Simulation summary

Sn2La5OSe (P4/mmm, No. 123) was studied in r²SCAN+rVV10, where its bulk resistivity times mean free path along the axis where the product is largest equals 54.2 ×10⁻¹⁶ Ω m² and its transport spin polarisation equals -4 %.